[r2SCAN] Mg₃FeInN₄ (P2₁/c, #14): formation enthalpy = -0.56 eV/atom
[r2SCAN+U] Cr₂VO₅ (P2/c, #13): formation enthalpy = -2.39 eV/atom
[r2SCAN] Li₅Fe₃Co₂RuAs₆ (Pmm2, #25): formation enthalpy = -0.43 eV/atom
[r2SCAN+rVV10] WMo2O7 (P-1): formation enthalpy = -2.21 eV/atom
[r2SCAN+U] cubic perovskite KVF₃: formation enthalpy = -3.07 eV/atom
[r2SCAN] ZnCr₄N₅ (I4/m, #87): formation enthalpy = -0.60 eV/atom
[r2SCAN] AuGaZrO₄ (Cm, #8): formation enthalpy = -2.23 eV/atom
[r2SCAN] Sr₂La₂O₅ (C2/m, #12): formation enthalpy = -3.31 eV/atom
[r2SCAN+U+rVV10] FeTiSnO6 (P42nm): formation enthalpy = -2.12 eV/atom
[r2SCAN] TlSnF3 (Cc): formation enthalpy = -2.24 eV/atom
[r2SCAN+rVV10] Fe₃TaSe₅ (P1̄, #2): formation enthalpy = -0.53 eV/atom
[r2SCAN] MnTiTe₂ (R3̄m, #166): formation enthalpy = -0.57 eV/atom
[r2SCAN] Be₁₃Si₃B₆C₂ (P1, #1): formation enthalpy = -0.06 eV/atom
[r2SCAN] Ca₃HfO₅ (Pmma, #51), NSP calculation: formation enthalpy = -3.39 eV/atom
[r2SCAN] Y₂Zn₂TaN₅ (Cm, #8): formation enthalpy = -1.16 eV/atom
[r2SCAN] TiTaCr (Imma): formation enthalpy = 0.07 eV/atom
[r2SCAN] FeBe₃ (P3m1, #156): formation enthalpy = -0.14 eV/atom
[r2SCAN+rVV10] La2V5Sb3 (Amm2): formation enthalpy = -0.59 eV/atom
[HSE06] Be3(BO3)(CO3)(OH) (P1): formation enthalpy = -2.26 eV/atom
[r2SCAN] Ga2HfTaN5 (Pmc21): formation enthalpy = -1.09 eV/atom
[r2SCAN] CaZnHf₂N₄ (P2/m, #10): formation enthalpy = -1.46 eV/atom
[r2SCAN+rVV10] BiAl₂Se₅ (C2/m, #12): formation enthalpy = -0.66 eV/atom
[HSE06] ordered Mg₀.₅Cd₀.₅Se (I4̄2d, #122): formation enthalpy = -1.08 eV/atom
[r2SCAN+rVV10] ZrNbMoS5 (P1): formation enthalpy = -1.36 eV/atom